Calculated properties

[r²SCAN+SOC] ScHf₄Zn₅(101) slab [P4/mmm], slab thickness = 9.6 Å (remark: doubtful: it includes the strain energy of another functional's geometry): specific surface energy = 2.03 J/m2
[PBEsol] VRh₅(010) slab [Cmmm], slab thickness = 11.2 Å: specific surface energy = 2.55 J/m2
[HSE06] MnAu₂Sn₆(001) slab [Immm], slab thickness = 14.3 Å (remark: doubtful: it includes the strain energy of another functional's geometry): specific surface energy = 0.53 J/m2
[PBEsol] TiNbC [R3m], (11-20) surface, 7.7 Å film: specific surface energy = 3.29 J/m2
[r2SCAN] NbRuGe(112̄0) slab [P6̄m2], slab thickness = 10.6 Å: specific surface energy = 2.38 J/m2
[HSE12s] Sc₅SiTe₄(100) slab [I4/m], slab thickness = 4.5 Å (remark: doubtful: it includes the strain energy of another functional's geometry): specific surface energy = 0.80 J/m2
[PBEsol] Ag2Cu7 [P-31m], (11-20) surface, 4.6 Å film: specific surface energy = 1.55 J/m2
[r2SCAN] Sc₃Rh(010) slab [Pnma], slab thickness = 12.6 Å: specific surface energy = 1.35 J/m2
[r2SCAN] MgSn₂(110) slab [C2/m], slab thickness = 6.1 Å (remark: doubtful: it includes the strain energy of another functional's geometry): specific surface energy = 0.29 J/m2
[HSE06] Zr2TiO6 [P42/mnm], (101) surface, 8.5 Å film: specific surface energy = 1.09 J/m2
[CHGNet 0.3.0 (machine-learned potential)] Eu₂O₂S(112̄0) slab [P3̄m1], slab thickness = 7.7 Å: specific surface energy = 0.67 J/m2
[PBEsol] Mg₄IrPtAl₂(112̄0) slab [P6̄m2], slab thickness = 8.6 Å: specific surface energy = 1.40 J/m2